{"formula": "monoclinic hafnium oxide", "sg": "#14", "case": "N_O-N_O associate, on the O site with 4 Hf neighbours at a mean 2.20 Å and the O site with 4 Hf neighbours at a mean 2.20 Å, net spin 1 μB at charge -1 and 0 μB at charge -2, in a metastable form at charge -2", "xc": "DD-r2SCAN", "remark": "one charge is never the lowest (negative U); the pair isn't bound at some charges; such values missed their lab check", "E_em for electron capture at q = -1 (vertical, if radiative) [eV]": 2.91, "vertical defect-to-conduction-band transition energy, initial charge -2 [eV]": 5.16}